Calculated properties

EAM (force field) predicts that Ag4 Cu1 (110) [Pmmm] (6.8 Å film) has a specific surface energy of 0.88 J m⁻².
r2SCAN+D4 gives Al2 S1 Si1 (110) [I-42d] (15.7 Å film) a specific surface energy of 0.93 J m⁻².
MS-PBEl predicts that Ca1 Mg1 Sb1 (100) [I4/mmm] (6.6 Å film) (remark: doubtful: it includes the strain energy of another functional's geometry) has a specific surface energy of 0.80 J m⁻².
LDA gives As2 Pd8 Pt1 (110) [C2/m] (11.5 Å film) (remark: doubtful: it includes the strain energy of another functional's geometry) a specific surface energy of 1.86 J m⁻².
SevenNet-0 (machine-learned potential) predicts that Cu1 Ga2 Ni3 Zr2 (11-20) [P3m1] (8.2 Å film) has a specific surface energy of 1.40 J m⁻².
r2SCAN predicts that Co2 Ni1 Si5 V1 (100) [Imm2] (7.5 Å film) has a specific surface energy of 2.00 J m⁻².
PET-OMat-S (machine-learned potential) gives Mn1 Rh3 Sc2 (010) [Cmmm] (6.6 Å film) a specific surface energy of 1.56 J m⁻².
optPBE-vdW predicts that Ag1 In5 Ni2 Pd2 (11-20) [P3m1] (4.4 Å film) (remark: doubtful: it includes the strain energy of another functional's geometry) has a specific surface energy of 0.84 J m⁻².
PBEsol gives In1 N1 Zr2 (11-20) [R-3m] (8.1 Å film) a specific surface energy of 1.82 J m⁻².
PBEsol predicts that Co3 Ni2 Pd1 (11-20) [P3m1] (3.8 Å film) has a specific surface energy of 2.47 J m⁻².
EAM (force field) predicts that Mo5 Ta1 W4 (101) [P4/mmm] (12.4 Å film) has a specific surface energy of 2.74 J m⁻².
PET-OMAD-S (machine-learned potential) gives In1 Ru2 Ta1 (110) [Fm-3m] (8.9 Å film) a specific surface energy of 2.17 J m⁻².
HSE06 predicts that Sb2 Sr2 Te1 (101) [I4/mmm] (4.2 Å film) (remark: doubtful: it includes the strain energy of another functional's geometry) has a specific surface energy of 0.33 J m⁻².
PBEsol gives the (10-10) surface of In3SbTe2 [P-3m1] (7.5 Å film) a specific surface energy of 0.45 J m⁻².
r2SCAN+D3(BJ) predicts that Ga4 Pt1 Ru3 (10-10) [R-3m] (6.1 Å film) (remark: doubtful: it includes the strain energy of another functional's geometry) has a specific surface energy of 2.51 J m⁻².
r2SCAN predicts that Al1 Ba1 Cu2 (11-20) [R-3m] (12.8 Å film) has a specific surface energy of 0.92 J m⁻².
optPBE-vdW gives the (001) surface of V7W2Mo2 [C2/m] (11.4 Å film) (remark: doubtful: it includes the strain energy of another functional's geometry) a specific surface energy of 2.92 J m⁻².
r2SCAN gives Mo1 Ta2 Ti1 (010) [Immm] (9.2 Å film) a specific surface energy of 2.40 J m⁻².
HISS predicts that Ba1 Ge3 Sr1 (001) [Cmcm] (10.5 Å film) (remark: doubtful: it includes the strain energy of another functional's geometry) has a specific surface energy of 0.48 J m⁻².
r2SCAN+SOC predicts that TiAs2-type hafnium diantimonide (010) (11.2 Å film) (remark: doubtful: it includes the strain energy of another functional's geometry) has a specific surface energy of 0.87 J m⁻².
PBEsol predicts that Ag2 Si4 Y3 (010) [C2/m] (6.3 Å film) has a specific surface energy of 1.43 J m⁻².
rev-vdW-DF2 predicts that MnP-type palladium monosilicide (110) (5.8 Å film) (remark: doubtful: it includes the strain energy of another functional's geometry) has a specific surface energy of 1.71 J m⁻².
HSE06 predicts that Ca2 Y1 Zn3 (110) [P4/mmm] (10.1 Å film) (remark: doubtful: it includes the strain energy of another functional's geometry) has a specific surface energy of 0.81 J m⁻².
SevenNet-0 (machine-learned potential) gives In2 La1 Pd1 (001) [Cmcm] (11.2 Å film) a specific surface energy of 0.73 J m⁻².
PET-OMat-S+D3(BJ) (machine-learned potential) gives the (001) surface of CaMgGe [Pnma] (4.1 Å film) a specific surface energy of 0.94 J m⁻².
r2SCAN+SOC predicts that Ge4 Ta3 Zr2 (010) [P2_1/c] (13.9 Å film) (remark: doubtful: it includes the strain energy of another functional's geometry) has a specific surface energy of 2.20 J m⁻².
vdW-DF3-opt2 predicts that Nb1 Pd4 (100) [I4/m] (12.5 Å film) (remark: doubtful: it includes the strain energy of another functional's geometry) has a specific surface energy of 2.30 J m⁻².
r2SCAN+SOC gives the (110) surface of AuAgCuIn3 [C2/m] (14.1 Å film) (remark: doubtful: it includes the strain energy of another functional's geometry) a specific surface energy of 0.51 J m⁻².
PBEsol predicts that Cu1 La1 Ru1 Y1 (110) [F-43m] (9.8 Å film) has a specific surface energy of 0.98 J m⁻².
EAM (force field) gives Mo7 W5 (100) [C2/m] (6.7 Å film) a specific surface energy of 2.40 J m⁻².
LDA gives Al4 Cr2 Zr1 (101) [I4/mmm] (11.8 Å film) (remark: doubtful: it includes the strain energy of another functional's geometry) a specific surface energy of 1.86 J m⁻².
r2SCAN predicts that Co3 Fe4 Ni2 Pt1 (110) [P4mm] (8.0 Å film) has a specific surface energy of 2.25 J m⁻².